PET-MAD-S 1.6 (machine-learned potential) run on Ag5Sn2 (P-1, No. 2) finished: atomic volume = 19 Å^3/atom
SCAN0 run on Na3TaSe4 (I-42m), on the lattice of Na3TaS4 finished: calculated band gap = 4.1 eV
DFT-PBEsol run on alpha-Fe2O3 (R-3c), at 10 GPa finished: total magnetic moment per atom = 0.4 Bohr magnetons per atom [experiment: Fe2O3 (α (hematite), R-3c) at ambient pressure: saturation moment per atom 0.002 μB (in a saturating field, along perpendicular to [111], weak ferromagnetic moment of canted antiferromagnet)]
DFT (LDA) run on VCl3 (C2/m, No. 12) finished: density of states within about 0.2 eV of the Fermi energy = 1.009 states/eV per atom, spin polarisation of the electronic states near the Fermi level = 100 %, largest local spin magnetic moment μ_spin = 1.681 μ_B
LAK run on BaNiCu2 (R3m, No. 160), +2% biaxial strain in the (0001) plane finished: density of states within about 0.2 eV of the Fermi energy = 0.547 states/eV per atom, average electron speed at the Fermi level = 5.196 10⁵ m/s
DFT-PBEsol run on Mg2PbZnTe4 (Cm, No. 8) finished: electron effective mass m* = 0.33 m_e
DFT-PBEsol run on Ni5LiP (P4/mmm, No. 123), +1.5% uniaxial strain along [110] finished: density of states within about 0.2 eV of the Fermi energy = 1.108 states/eV per atom, spin polarisation of the electronic states near the Fermi level = -22.45 %, largest local spin magnetic moment μ_spin = 0.166 μ_B, E_strain = 1.407 meV per atom, applied uniaxial stress (σ > 0 for tension) = 2.598 GPa
M06-2X run on C6H3Cl3 (C2/c, No. 15) finished: calculated band gap = 7.3 eV
vdW-DF-cx run on CuBGeS4 (I-4, No. 82) finished: calculated band gap = 1.7 eV
PET-OMat-S (machine-learned potential) run on Sc4PSeS2 (Cmmm) finished: atomic volume = 19 Å^3/atom
HSE12s run on Pt4Cd3Al (I4/mmm) finished: calculated band gap = 0.0 eV
DFT-PBEsol run on MgHgBeS3 (P3m1, No. 156) finished: ρ = 4.445 g/cc, mean distance to the closest neighbouring atom = 2.280 Å, lattice constant a = 3.851 Å, c-axis lattice parameter = 9.602 Å, ⟨d_NN⟩ (Be site, 4-fold coordination) = 2.237 Å
MACE-MPA-0 (machine-learned potential) run on Nd2CuO4 (I4/mmm, No. 139) finished: bulk modulus = 136 GPa
HSE06+D3(BJ) run on C6H18B3Cl6N3Pb3 (R3c) (remark: doubtful) finished: hole effective mass m_h* harmonically averaged over directions = 1.908 m_e
PBEsol+DMFT run on TaCo (P4/mmm) (remark: not the ground state) finished: maximum PM-phase persistent d-shell moment = 0.799 μ_B, instantaneous d-shell moment (maximum over sites) = 1.584 μ_B, ratio of the quasiparticle effective mass to the band mass = 2.135
DFT (LDA) run on VFeNi4 (Cmmm, No. 65), on the lattice of VFePd4 (remark: doubtful) finished: density of states within about 0.4 eV of the Fermi energy = 1.347 states/eV per atom, largest local spin magnetic moment μ_spin = 2.431 μ_B
evGW@r2SCAN run on Ba2SrZr2TiO9 (P-3m1) finished: calculated band gap = 5.0 eV
DFT-r2SCAN run on Pt5Zn3 (Cmmm, No. 65), -1% uniaxial strain along [001] finished: atomic volume = 15 Å^3/atom
DFT-r2SCAN run on TaNb2MoW12 (Fmmm, No. 69), at 16 GPa finished: largest Ta–ligand distance in the first coordination shell = 2.719 Å, volume change = -4.886 %
DFT (LDA) run on C14F8S2 (P21/c, No. 14) (remark: doubtful: it relaxed to a cell whose proportions differ from the given one's by over 8%) finished: formation energy per atom = -0.6 eV atom⁻¹
DFT-HSE06 run on BaFePtP2 (F222, No. 22), -4.5% uniaxial strain along [110], other dimensions held finished: calculated band gap = 0.0 eV
DFT-r2SCAN run on NiCuSn (Imma), at 4.5 GPa finished: density of states within about 0.2 eV of the Fermi energy = 0.514 states/eV per atom
BEEF-vdW run on CdZn3SnO6 (R3m), +6.75% shear strain between [1-100] and [0001] finished: E_strain = 6.219 meV per atom, τ_shear = 2.195 GPa
r2SCAN0 run on Cd4S3Se (Pc, No. 7) finished: calculated band gap = 2.9 eV
DFT-r2SCAN run on YZn2O6 (P-31m, No. 162), on the lattice of YMn2O6 finished: reflectivity R(λ = 589 nm) = 58.77 %, real refractive index (589 nm) = 1.483, extinction coefficient k at 589 nm = 2.868, real refractive index (193 nm) = 1.448, extinction coefficient k at 193 nm = 0.098
rVV10 run on C12H12Te4 (C2/m, No. 12), at 4.5 GPa finished: atomic volume = 11 Å^3/atom
DFT (LDA) run on Cs2IrF6 (Fm-3m, No. 225) finished: density of states within about 0.2 eV of the Fermi energy = 0.939 states/eV per atom, spin polarisation of the electronic states near the Fermi level = -92.08 %, largest local spin magnetic moment μ_spin = 0.593 μ_B
DFT-r2SCAN run on MnFe (P6mm, No. 183) finished: ρ = 6.800 g/cc, mean distance to the closest neighbouring atom = 2.496 Å, lattice constant a = 4.278 Å, c-axis lattice parameter = 5.120 Å
HSE12s+SOC run on Ta2MoSe4Te2 (P3m1), +4.5% biaxial strain in the (0001) plane finished: density of states within about 0.2 eV of the Fermi energy = 0.445 states/eV per atom
AM05+U run on Al2Ti2O7 (C2/m) finished: hole effective mass m_h* harmonically averaged over directions = 1.511 m_e
DD-RSH-CAM run on K2CdTiO4 (I-4, No. 82), +2.25% shear strain between [001] and [110] finished: calculated lowest direct bandgap = 6.824 eV
OFR2 run on NaCrSe2 (R-3m) finished: calculated band gap = 1.0 eV